Computed values

Calculations on ThCoZn4 in Cmcm, No. 63 with r²SCAN yield a density ρ of 8.898 g/cc, a nearest-neighbor distance averaged over all atoms of 2.560 Å, a lattice constant a of 3.989 Å, a unit cell dimension b of 15.10 Å, a c-axis length of 6.845 Å and an average distance from the Zn site to its first coordination shell of 2.834 Å.
Calculations on Ba3Al2In2 in Immm, No. 71 with r²SCAN yield a density ρ of 4.429 g/cc, a nearest-neighbor distance averaged over all atoms of 3.119 Å, a lattice constant a of 4.745 Å, a unit cell dimension b of 5.254 Å, a c-axis length of 20.92 Å and an In-site bond length averaged over the 2 nearest neighbours of 2.768 Å.
Calculations on Ag2HgGe in F-43m, No. 216 with GGA-PBEsol yield a density ρ of 10.97 g/cc, a nearest-neighbor distance averaged over all atoms of 2.886 Å, a lattice constant a of 6.666 Å and a Ge-site bond length averaged over the 8 nearest neighbours of 2.886 Å.
With r²SCAN, we obtain for potassium hexabromoselenate in Fm-3m, No. 225 ([110] axis strained uniaxially by -1%) a density ρ of 3.680 g/cc, a nearest-neighbor distance averaged over all atoms of 2.821 Å, a shortest K–neighbor distance in the first coordination shell of 3.673 Å, a longest K–neighbour distance in the first coordination sphere of 3.712 Å and a mean transverse strain ε_trans of 0.262 %.